crystal  space group  case  theory  remark  result
rhombohedral ScIn2Al2Sb5  R3m, rhombohedral  -  HSE06  -  computed band gap 0.85 eV
tetragonal Ba2Ga3Al4Ge  P-4m2, tetragonal  -  HSE06  without LO-TO splitting  highest zone-center phonon frequency 301 cm-1
Ir3Pt2Al5  P4/mmm  +1% biaxial strain in the (001) plane  MACE-MPA-0 (machine-learned potential)  -  volume 14.1 Å³/atom
rhombohedral HgCd6Se5Te2  R3m, rhombohedral  -  PET-MAD-S 1.6 (machine-learned potential)  -  formation energy -0.64 eV/atom